DFT results

inward diffusion of O at the Ru(0001) surface, the most weakly bound atom of an adsorbed layer of 15.7 O atoms/nm² (9 per cell), with the others left on the surface, from its most stable site up to 2.15 Å deep to that 2.15 to 4.3 Å deep by rev-vdW-DF2 + harmonic transition-state theory (remark: not checked against measurements) -> log₁₀ k (T = 200 °C, k in s⁻¹) -4.8, log₁₀ k (T = 300 °C, k in s⁻¹) -1.7, log₁₀ k (T = 400 °C, k in s⁻¹) 0.5